DFT results

GGA-PBEsol gives KCN6O2 [P-1] a shear modulus (Hill average) of 7.45 GPa, a Young's modulus (Hill average) of 19.42 GPa, a Poisson's ratio (Hill average) of 0.303, a longitudinal speed of sound in a polycrystal of 3.538 km/s and a transverse speed of sound in a polycrystal of 1.880 km/s.

r2SCAN+rVV10 gives the (100) Gd2S3-type Sc2O3 surface (5.6 Å thick film) a surface energy of 1.07 J/m2.

rMS-RPBEl gives a (010) film of Ru2CuAl3 (about 12 Å thick ({110} on the underlying cubic axes), with Co for the outermost Ru) (remark: doubtful) a work function of 4.43 eV.

r2SCAN+D3(BJ) predicts that a Cl_S center in Sb4SSeTe4 [R3m] (1 in every 4 substituted) has a lattice constant a of 4.234 Å, a lattice constant c of 59.69 Å, a mean distance from the doped site to its 6 nearest neighbours of 3.061 Å and a change in volume per atom of 2.374 %.

HSE03 gives a S_O center (6-fold site) in orthorhombic CoLa2O4 (1 in every 16 substituted) (remark: doubtful) a net spin moment of the cell of 8 μB.

r²SCAN gives TiZr2Hf2N5 [I4mm] a density of states within about 0.2 eV of the Fermi level of 0.352 states/eV per atom.

GGA-PBEsol predicts that the (100) Tl2FrCl3 surface [I4/mmm] (7.0 Å thick film) has an electron affinity of 2.65 eV.

r²SCAN gives RuMgAs [P-62m] a formation energy of -0.44 eV/atom.

GGA-PBEsol predicts that a Zn_Sc center in scheelite VScO4 (1 in every 10 substituted) has a substitution energy of 7.94 eV.

r²SCAN gives Rb2RuCl5Br [I4mm] a lattice constant a of 7.101 Å, a lattice constant c of 10.09 Å, a density of 3.455 g/cm³, a mean distance to the nearest neighbour of 2.625 Å and a shortest distance between two atoms of 2.335 Å.

GGA-PBEsol predicts that Zr2TaGe2 [P4/mbm] has a volume of 17.9 Å³/atom.

r²SCAN predicts that a sheet of WO2Cl2 [Cc] (2 layers) (remark: doubtful) has a hole mass (harmonic mean over directions) of 2.263 m_e.